Computed values

At the evGW0@r²SCAN level, W2CrSe4Te2 in P3m1 (at 2 GPa) shows a calculated smallest direct gap of 0.804 eV.